Simulation summary

Ni10SnSiSe4 (Cmmm, No. 65), -1.6% [001] uniaxial strain by r2SCAN+rVV10 → a 5.146 Å, b-axis lattice constant 17.93 Å, cell length c 5.041 Å, ρ_calc 7.494 g/cm^3, avg. NN distance rNN 2.364 Å, d_min(Ni–first shell) 2.316 Å
Pd2Ni3B2 (C2/m, No. 12) by r2SCAN → mean distance d_avg of the 2 nearest atoms from the Pd site 2.225 Å